The (010) surface of MnB (Cmcm) (ending in Mn over B) was studied in r2SCAN, where its work function equals 3.66 eV.
TiCl3 (P3_1, No. 144) was studied in r²SCAN+U+rVV10, where its layer thickness between outermost nuclei equals 2.82 Å, its layer spacing in the crystal equals 5.85 Å and its shortest contact between layers equals 3.62 Å.